Task: estimate the r2SCAN result for Al<sub>7</sub>Ag<sub>2</sub>Zr<sub>3</sub> (R-3m).
Answer: avg. Bader charge (Zr) 1.16 e, avg. Bader charge (Ag) -1.70 e and avg. Bader charge (Al) -0.01 e

Q: What does r2SCAN give for CuCaGe (Pnma)?
A: The avg. Bader charge (Ca) is 1.36 e, the avg. Bader charge (Cu) is -0.42 e and the avg. Bader charge (Ge) is -0.94 e.

Q: What does r2SCAN+rVV10 give for CaNaSb (P-62m)?
A: The avg. Bader charge (Na) is 0.77 e, the avg. Bader charge (Ca) is 1.41 e and the avg. Bader charge (Sb) is -2.18 e.

Q: What does r2SCAN give for Al<sub>12</sub>Pd<sub>7</sub>Ca<sub>2</sub> (P-6)?
A: The avg. Bader charge (Ca) is 1.40 e, the avg. Bader charge (Pd) is -2.87 e and the avg. Bader charge (Al) is 1.44 e.

Q: What does r2SCAN+U give for cobaltous sulfate (CoSO<sub>4</sub>) (Pmn2<sub>1</sub>)?
A: The avg. Bader charge (Co) is 1.52 e, the avg. Bader charge (S) is 4.08 e and the avg. Bader charge (O) is -1.40 e.

Q: What does r2SCAN give for CoCa<sub>3</sub>C<sub>4</sub> (C2/m)?
A: The avg. Bader charge (Ca) is 1.42 e, the avg. Bader charge (Co) is -0.31 e and the avg. Bader charge (C) is -0.99 e.

Q: What does r2SCAN+rVV10 give for C<sub>24</sub>H<sub>16</sub>HgMn<sub>2</sub>N<sub>4</sub>S<sub>6</sub>Sb<sub>2</sub> (P-1)?
A: The avg. Bader charge (N) is -1.35 e, the avg. Bader charge (H) is 0.09 e, the avg. Bader charge (Mn) is 1.35 e, the avg. Bader charge (Hg) is 0.59 e, the avg. Bader charge (C) is 0.17 e and the avg. Bader charge (Sb) is 1.17 e.

Q: What does r2SCAN give for BaY2F8 (C2/m)?
A: The avg. Bader charge (Ba) is 1.76 e, the avg. Bader charge (Y) is 2.41 e and the avg. Bader charge (F) is -0.82 e.

Task: estimate the r2SCAN+U result for CeU3O8 (Cmmm).
Answer: avg. Bader charge (Ce) 2.22 e, avg. Bader charge (U) 2.70 e and avg. Bader charge (O) -1.29 e

Q: What does r2SCAN give for GaZn<sub>2</sub>Co<sub>5</sub>B<sub>2</sub> (P4/mbm)?
A: The avg. Bader charge (Co) is -0.13 e, the avg. Bader charge (Zn) is 0.53 e, the avg. Bader charge (Ga) is 0.16 e and the avg. Bader charge (B) is -0.29 e.

Q: What does r2SCAN+rVV10 give for AgSb<sub>3</sub> (R-3m)?
A: The avg. Bader charge (Ag) is -0.13 e and the avg. Bader charge (Sb) is 0.04 e.

Task: estimate the r2SCAN result for tellurium(IV) oxide (TeO<sub>2</sub>) (Ima2).
Answer: avg. Bader charge (Te) 2.45 e and avg. Bader charge (O) -1.22 e